Computed values

ZnO (P63mc) at a doping level of 2.6×10²¹ cm⁻³ (6.25% substitution of Zn by Mo), supercell with periodic neutral dopants, lattice constants from r2SCAN for the undoped host, m site, no spin-orbit | TASK on r²SCAN geometries (remark: not checked against measurements; another form is close in energy, and other methods may prefer it; dopant states pin the Fermi level, so the carrier count is an estimate) | mean energy of the lowest majority-spin Mo d level in the conduction band (above the valence band edge): 2.12 eV | bottom of the lowest majority-spin Mo d level in the conduction band (above the valence band edge): 1.36 eV | top of the lowest majority-spin Mo d level in the conduction band (above the valence band edge): 3.70 eV | filling of the lowest majority-spin Mo d level in the conduction band: 91 % | share on Mo of the lowest majority-spin Mo d level in the conduction band: 69 %